Calculated properties

crystal	system	method	remark	result
amorphous In-Ga-Zn oxide (In:Ga:Zn = 1:4:1)	O atom (bonded to 3 Ga; 2.91 Å from the defect) at an O vacancy holding one H (charge +1; as H on metal; the missing O was bonded to 2 Ga and 1 Zn; nearest metals Zn at 1.6 Å, Ga at 1.7 Å, Ga at 3.1 Å, Ga at 3.1 Å and Ga at 3.3 Å)	r2SCAN	not checked against measurements; a learned potential made the glass; without the cell's charged background, about 0.2 eV higher per unit of positive charge; with the core hole its sign may differ	O 1s binding energy shift without final-state effects, relative to the O average in the defect-free film -0.31 eV; change in the atom's initial-state O 1s binding energy on introducing the defect -0.43 eV
amorphous In-Ga-O with In:Ga = 3:1	O atom (bonded to 2 In and 1 Ga; 3.39 Å from the defect) at an O vacancy (charge +2; the missing O was bonded to 2 In and 2 Ga; nearest metals Ga at 2.3 Å, In at 2.3 Å, Ga at 2.4 Å, In at 2.6 Å and Ga at 3.4 Å)	r2SCAN	not checked against measurements; a learned potential made the glass; includes a lasting rearrangement of the glass; without the cell's charged background, about 0.2 eV higher per unit of positive charge; with the core hole its sign may differ	O 1s binding energy shift without final-state effects, relative to the O average in the defect-free film 0.00 eV; change in the atom's initial-state O 1s binding energy on introducing the defect 0.13 eV
amorphous In-Zn-O with In:Zn = 1:5	O atom (neighbours Zn at 1.94 Å (which has 4 O), Zn at 1.96 Å (4 O), Zn at 1.96 Å (4 O), Zn at 2.03 Å (5 O)), pristine, quenched model 5	r2SCAN	not checked against measurements; a learned potential made the glass	O 1s binding energy shift without final-state effects, relative to the O average in the defect-free film 0.12 eV
amorphous In-Ga oxide (In:Ga = 1:5)	O atom (bonded to 3 Ga; 3.63 Å from the defect) at an O vacancy (charge +2; the missing O was bonded to 3 Ga; nearest metals Ga at 2.1 Å, Ga at 2.4 Å, Ga at 3.0 Å, Ga at 3.1 Å and Ga at 3.6 Å)	r2SCAN	not checked against measurements; a learned potential made the glass; includes a lasting rearrangement of the glass; without the cell's charged background, about 0.2 eV higher per unit of positive charge; with the core hole its sign may differ	O 1s binding energy shift without final-state effects, relative to the O average in the defect-free film 0.28 eV; change in the atom's initial-state O 1s binding energy on introducing the defect -0.44 eV
a-InGaZnO (In:Ga:Zn = 3:2:1)	O atom (bonded to 1 In, 1 Ga and 1 Zn; 3.69 Å from the defect) at an O vacancy holding two H (charge 0; as two H on metals; the missing O was bonded to 1 In, 1 Ga and 1 Zn; nearest metals Ga at 1.8 Å, Zn at 1.9 Å, In at 2.2 Å, Ga at 3.2 Å and Ga at 3.5 Å)	r2SCAN	not checked against measurements; a learned potential made the glass; with the core hole its sign may differ	O 1s binding energy shift without final-state effects, relative to the O average in the defect-free film 0.23 eV; change in the atom's initial-state O 1s binding energy on introducing the defect -0.16 eV
amorphous In-Ga-O with In:Ga = 1:1	O atom (bonded to 3 Ga; 2.84 Å from the defect) at an O vacancy (charge +2; the missing O was bonded to 1 In and 2 Ga; nearest metals Ga at 2.1 Å, In at 2.3 Å, Ga at 2.4 Å, Ga at 3.0 Å and In at 3.5 Å)	r2SCAN	not checked against measurements; a learned potential made the glass; without the cell's charged background, about 0.2 eV higher per unit of positive charge; with the core hole its sign may differ	O 1s binding energy shift without final-state effects, relative to the O average in the defect-free film 0.20 eV; change in the atom's initial-state O 1s binding energy on introducing the defect 0.04 eV
amorphous In-Zn oxide (In:Zn = 2:1)	O atom (bonded to 4 In; 2.32 Å from the defect) at an O vacancy (charge +2; the missing O was bonded to 3 In and 1 Zn; nearest metals In at 2.3 Å, Zn at 2.4 Å, In at 2.7 Å, In at 2.8 Å and In at 3.0 Å)	r2SCAN	not checked against measurements; a learned potential made the glass; includes a lasting rearrangement of the glass; without the cell's charged background, about 0.2 eV higher per unit of positive charge; with the core hole its sign may differ	O 1s binding energy shift without final-state effects, relative to the O average in the defect-free film 0.84 eV; change in the atom's initial-state O 1s binding energy on introducing the defect 0.59 eV
a-InGaZnO (In:Ga:Zn = 3:1:2)	O atom (bonded to 1 In, 1 Ga and 1 Zn; 3.26 Å from the defect) at interstitial H (charge -1; as a hydroxyl; nearest metals Zn at 2.4 Å, Zn at 2.5 Å, Ga at 2.9 Å, Ga at 3.2 Å and In at 3.3 Å)	r2SCAN	not checked against measurements; a learned potential made the glass; it may ionize in a larger cell; metals trap two of the electrons, and in HSE06 such forms are almost never as stable as charge +1; includes a lasting rearrangement of the glass; without the cell's charged background, about 0.2 eV higher per unit of positive charge; with the core hole its sign may differ	O 1s binding energy shift without final-state effects, relative to the O average in the defect-free film -0.47 eV; change in the atom's initial-state O 1s binding energy on introducing the defect 0.02 eV
amorphous In-Ga-O with In:Ga = 1:2	O atom (bonded to 1 In and 2 Ga; 3.63 Å from the defect) at an O vacancy (charge 0; the missing O was bonded to 3 In and 1 Ga; nearest metals In at 1.7 Å, Ga at 2.1 Å, In at 2.3 Å, In at 2.4 Å and Ga at 3.0 Å)	r2SCAN	not checked against measurements; a learned potential made the glass; with the core hole its sign may differ	O 1s binding energy shift without final-state effects, relative to the O average in the defect-free film 0.67 eV; change in the atom's initial-state O 1s binding energy on introducing the defect 0.24 eV
amorphous Ga-Zn oxide (Ga:Zn = 1:5)	O atom (bonded to 1 Ga and 2 Zn; 1.61 Å from the defect) at interstitial H (charge +1; as a hydroxyl; nearest metals Ga at 2.4 Å, Zn at 2.4 Å, Zn at 2.5 Å, Ga at 2.6 Å and Zn at 2.7 Å)	r2SCAN	not checked against measurements; a learned potential made the glass; without the cell's charged background, about 0.2 eV higher per unit of positive charge; with the core hole its sign may differ	O 1s binding energy shift without final-state effects, relative to the O average in the defect-free film 0.03 eV; change in the atom's initial-state O 1s binding energy on introducing the defect 0.13 eV
amorphous Ga-Zn-O with Ga:Zn = 2:1	O atom (bonded to 1 Ga and 2 Zn; 3.58 Å from the defect) at interstitial H (charge +1; as a hydroxyl; nearest metals Ga at 2.4 Å, Zn at 2.4 Å, Ga at 2.6 Å, Ga at 3.1 Å and Ga at 3.3 Å)	r2SCAN	not checked against measurements; a learned potential made the glass; without the cell's charged background, about 0.2 eV higher per unit of positive charge; with the core hole its sign may differ	O 1s binding energy shift without final-state effects, relative to the O average in the defect-free film -0.20 eV; change in the atom's initial-state O 1s binding energy on introducing the defect 0.14 eV
Ga₂O₃ with an amorphous structure	O atom (bonded to 3 Ga; 3.90 Å from the defect) at an O vacancy (charge +2; the missing O was bonded to 3 Ga; nearest metals Ga at 1.6 Å, Ga at 2.0 Å, Ga at 2.1 Å, Ga at 3.6 Å and Ga at 3.6 Å)	r2SCAN	not checked against measurements; a learned potential made the glass; includes a lasting rearrangement of the glass; without the cell's charged background, about 0.2 eV higher per unit of positive charge; with the core hole its sign may differ	O 1s binding energy shift without final-state effects, relative to the O average in the defect-free film -0.22 eV; change in the atom's initial-state O 1s binding energy on introducing the defect 0.25 eV
amorphous Ga-Zn-O with Ga:Zn = 5:1	O atom (bonded to 3 Ga and 1 Zn; 2.62 Å from the defect) at interstitial H (charge -1; as H on metal; nearest metals Ga at 1.5 Å, Zn at 2.2 Å, Ga at 2.7 Å, Ga at 3.0 Å and Ga at 3.3 Å)	r2SCAN	not checked against measurements; a learned potential made the glass; usually not the lowest form at this charge; includes a lasting rearrangement of the glass; without the cell's charged background, about 0.2 eV higher per unit of positive charge; with the core hole its sign may differ	O 1s binding energy shift without final-state effects, relative to the O average in the defect-free film 0.03 eV; change in the atom's initial-state O 1s binding energy on introducing the defect 0.09 eV
low-density a-InGaZnO₄ (ρ = 5.53 g/cm³)	O atom (bonded to 4 Zn; to 5 Zn without the defect; 3.41 Å from the defect) at an O vacancy (charge +2; the missing O was bonded to 1 In, 1 Ga and 2 Zn; nearest metals Zn at 1.5 Å, Ga at 2.3 Å, In at 2.4 Å, Ga at 3.2 Å and Zn at 3.3 Å)	r2SCAN	not checked against measurements; a learned potential made the glass; without the cell's charged background, about 0.2 eV higher per unit of positive charge; with the core hole its sign may differ	O 1s binding energy shift without final-state effects, relative to the O average in the defect-free film 0.22 eV; change in the atom's initial-state O 1s binding energy on introducing the defect -0.17 eV
amorphous In-Ga-Zn oxide (In:Ga:Zn = 1:3:2)	O atom (neighbours Ga at 1.84 Å (which has 4 O), Zn at 1.93 Å (4 O), In at 2.15 Å (5 O)), defect-free, quenched sample 6	r2SCAN	not checked against measurements; a learned potential made the glass	O 1s binding energy shift without final-state effects, relative to the O average in the defect-free film -0.32 eV